First-principles data

Formula & System & Functional & Remark & Log10 of the net rate per site in s⁻¹, ignoring competing reactions (150 °C) & Log10 of the net rate per site in s⁻¹, ignoring competing reactions (250 °C) & Log10 of the net rate per site in s⁻¹, ignoring competing reactions (350 °C) \\
\hline
methylated a-SiO2 (SiOCH model) with 2.8 Si-CH3 and 1.4 OH per nm² & reaction Ru(chd)(CO)3 → Ru(chd)(CO)2* + CO (Ru(chd)(CO)3 = tricarbonyl(1,3-cyclohexadiene)ruthenium) at a full inhibitor layer of acetic acid (bound by AcOH + OH* → C2H3O2* + H2O; 0.7 per nm²), 1.45 nm² cell, gas at 10 Pa & transition-state theory on optB88-vdW//r²SCAN+rVV10 & not checked against measurements; an unconfirmed saddle; one patch of a glass that a learned potential made; the slab may have a lower form; with estimated vibrations & -9.5 & -7.8 & -6.6 \\